Computed values

tetragonal Y2AuGa (P4/mmm) | r²SCAN | reflectivity at 450 nm: 49 % | reflectivity at 550 nm: 57 % | reflectivity at 633 nm: 61 % | reflectivity at 650 nm: 60 %
monoclinic C5H5AgO4 (C2/c) | r²SCAN with spin–orbit coupling | r2SCAN band gap with spin-orbit coupling: 3.13 eV
orthorhombic Sr2FeGaO5 (Cmc21) | r²SCAN+U shifted to the HSE06 gap | n (E ∥ a, λ = 589 nm): 2.05 | refractive index n along [010] at λ = 589 nm: 2.00 | refractive index at 589 nm for light polarized along c: 1.94
tetragonal SrLa2Se4 (I-42d) | r²SCAN+rVV10 | hole effective mass in the ab plane: 0.63 m_0 | hole eff. mass (c direction): 6.8 m_0